Crystal	Space group	Case	Theory	Result
Sr2CrTaO6	Fm-3m	spins alternating (111) planes	r2SCAN	volumetric mass density 6.789 g/cm3; mean nearest-neighbour distance 2.137 angstrom
PuSe2	P4/nmm	+0.5% biaxial strain in the (001) plane	r2SCAN	average volume per atom 23.9 Å3/atom
GaTi5	Cmmm, no. 65	-	r2SCAN	ΔHf -0.21 eV atom⁻¹
CoPt7	Fm-3m, no. 225	-1% (001) biaxial strain	SevenNet-0 (machine-learned potential)	average volume per atom 15.2 Å3/atom